amorphous InGaZnO4, O atom (bonded to 1 In and 2 Ga; 3.49 Å from the defect) at interstitial H (charge -1; as a hydroxyl; nearest metals Ga at 2.4 Å, Zn at 2.6 Å, In at 2.8 Å, Ga at 3.1 Å and Zn at 3.3 Å) by HSE06 on r2SCAN geometries (remark: such values missed their lab check; a learned potential made the glass; metals trap two of the electrons, and in HSE06 such forms are almost never as stable as charge +1; includes a lasting rearrangement of the glass) -> ¹⁷O NMR quadrupolar coupling parameter C_Q 5.69 MHz
amorphous multicomponent oxide with In, Ga and Zn cations in a mole ratio of 1:1:2, O atom (bonded to 2 Ga and 2 Zn; 3.61 Å from the defect) at an O vacancy holding two H (charge +2; as one H on metal and a hydroxyl; the missing O was bonded to 1 In and 3 Zn; nearest metals Zn at 2.0 Å, Zn at 2.0 Å, In at 2.1 Å, Zn at 2.4 Å and Zn at 3.6 Å) by r²SCAN (remark: such values missed their lab check; a learned potential made the glass) -> ¹⁷O NMR quadrupolar coupling parameter C_Q 2.04 MHz, electric field gradient asymmetry parameter 0.70
amorphous In-Ga-Zn oxide (In:Ga:Zn = 1:3:6), O atom (bonded to 1 Ga and 2 Zn; 3.14 Å from the defect) at an O vacancy (charge +2; the missing O was bonded to 1 Ga and 3 Zn; nearest metals Ga at 2.1 Å, Zn at 2.4 Å, Zn at 2.4 Å, Zn at 2.6 Å and Zn at 2.9 Å) by LAK on r2SCAN geometries (remark: such values missed their lab check; a learned potential made the glass; includes a lasting rearrangement of the glass) -> ¹⁷O NMR quadrupolar coupling parameter C_Q 4.65 MHz
amorphous multicomponent oxide with In, Ga and Zn cations in a mole ratio of 2:2:1, O atom (bonded to 2 In, 1 Ga and 1 Zn at 1.83 to 2.39 Å), sample 4, generated by quenching, no defect introduced by r2SCAN with semicore states (remark: such values missed their lab check; a learned potential made the glass) -> ¹⁷O NMR quadrupolar coupling parameter C_Q 4.50 MHz
amorphous In-Ga-Zn oxide (In:Ga:Zn = 1:3:2), O atom (bonded to 2 Ga and 2 Zn; 2.69 Å from the defect) at interstitial H (charge +1; as a hydroxyl; nearest metals Zn at 2.5 Å, In at 2.5 Å, Ga at 2.5 Å, Zn at 2.6 Å and In at 2.7 Å) by LAK on r2SCAN geometries (remark: such values missed their lab check; a learned potential made the glass) -> ¹⁷O NMR quadrupolar coupling parameter C_Q -1.73 MHz
amorphous InZnO_x (In/Zn = 1/2), O atom (bonded to 2 In and 1 Zn; to 3 In and 1 Zn without the defect; 3.21 Å from the defect) at an O vacancy (charge +2; the missing O was bonded to 3 In and 1 Zn; nearest metals In at 2.3 Å, Zn at 2.5 Å, In at 2.7 Å, In at 3.2 Å and In at 3.3 Å) by LAK on r2SCAN geometries (remark: such values missed their lab check; a learned potential made the glass) -> ¹⁷O NMR quadrupolar coupling parameter C_Q 4.05 MHz
amorphous multicomponent oxide with In, Ga and Zn cations in a mole ratio of 3:1:2, O atom (bonded to 2 In and 2 Zn; 2.69 Å from the defect) at an O vacancy holding one H (charge -1; as H on metal; the missing O was bonded to 3 In and 1 Zn; nearest metals Zn at 1.7 Å, In at 2.1 Å, In at 2.4 Å, In at 2.5 Å and In at 3.5 Å) by r²SCAN (remark: such values missed their lab check; a learned potential made the glass; it may ionize in a larger cell; metals trap two of the electrons, and in HSE06 such forms are almost never as stable as charge +1) -> ¹⁷O NMR quadrupolar coupling parameter C_Q 4.37 MHz, electric field gradient asymmetry parameter 0.21
amorphous InGaO_x (In/Ga = 2/1), O atom (bonded to 4 In at 2.08 to 2.46 Å), sample 2, generated by quenching, no defect introduced by HSE06 on r2SCAN geometries (remark: such values missed their lab check; a learned potential made the glass) -> ¹⁷O NMR quadrupolar coupling parameter C_Q 3.33 MHz
amorphous multicomponent oxide with In, Ga and Zn cations in a mole ratio of 2:1:1, O atom (bonded to 3 In and 1 Zn; 3.36 Å from the defect) at an O vacancy (charge +2; the missing O was bonded to 3 In and 1 Zn; nearest metals In at 2.4 Å, Zn at 2.5 Å, In at 2.6 Å, In at 2.6 Å and In at 3.4 Å) by r²SCAN (remark: such values missed their lab check; a learned potential made the glass) -> ¹⁷O NMR quadrupolar coupling parameter C_Q -2.96 MHz, electric field gradient asymmetry parameter 0.79
amorphous multicomponent oxide with In, Ga and Zn cations in a mole ratio of 3:2:1, O atom (bonded to 4 In; 3.91 Å from the defect) at an O vacancy (charge 0; the missing O was bonded to 2 In and 2 Ga; nearest metals In at 2.1 Å, In at 2.1 Å, Ga at 2.1 Å, Ga at 2.4 Å and In at 3.5 Å) by r²SCAN (remark: such values missed their lab check; a learned potential made the glass) -> ¹⁷O NMR quadrupolar coupling parameter C_Q 1.98 MHz, electric field gradient asymmetry parameter 0.61
amorphous multicomponent oxide with In, Ga and Zn cations in a mole ratio of 5:1:3, O atom (of a hydroxyl; neighbours Zn at 2.04 Å (which has 4 O), In at 2.17 Å (5 O), In at 2.25 Å (6 O); H at 1.006 Å; 1.01 Å from the defect) at interstitial H (charge -1; as a hydroxyl; nearest metals Zn at 2.7 Å, In at 2.8 Å, In at 2.8 Å, In at 2.8 Å and Zn at 2.9 Å) by HSE06 on r2SCAN geometries (remark: such values missed their lab check; a learned potential made the glass; it may ionize in a larger cell; metals trap two of the electrons, and in HSE06 such forms are almost never as stable as charge +1; includes a lasting rearrangement of the glass) -> ¹⁷O NMR quadrupolar coupling parameter C_Q -4.44 MHz, electric field gradient asymmetry parameter 0.55
amorphous multicomponent oxide with In, Ga and Zn cations in a mole ratio of 5:1:6, O atom (neighbours Ga at 2.03 Å (which has 5 O), Zn at 2.07 Å (4 O), In at 2.13 Å (6 O), In at 2.25 Å (5 O); 2.52 Å from the defect) at an O vacancy holding two H (charge 0; as two H on metals; the missing O was bonded to 2 In and 1 Ga; nearest metals Ga at 1.8 Å, In at 2.1 Å, Zn at 3.0 Å, In at 3.2 Å and Zn at 3.4 Å) by LAK on r2SCAN geometries (remark: such values missed their lab check; a learned potential made the glass; includes a lasting rearrangement of the glass) -> ¹⁷O NMR quadrupolar coupling parameter C_Q -2.05 MHz, electric field gradient asymmetry parameter 0.40